Computed values

zinc hafnium nitride (ZnHfN2) (space group I-42d) (+2.4% isotropic strain within the (001) plane) was studied in r2SCAN+D3(BJ), where its static relative permittivity equals 11.5.